Computed values

formula	case	method	remark	vertical level above valence band of monoclinic HfO2 (charge 0 to +1) [eV]	relaxation energy after the vertical transition (charge 0 to +1) [eV]	mass-weighted displacement ΔQ between the charge states (+1/0) [amu^½ Å]
interstitial H near the interface of monoclinic HfO2(001) on amorphous SiO2	5.6 Å into the monoclinic HfO2 from interface 2, bonded to 1 O at charge +1, bonded to 3 Hf at charge -1	HSE06	one site in one model; a metastable level; the H stays a proton, with its electrons on the stack's own atoms; this method missed its lab check	4.22	1.16	3.0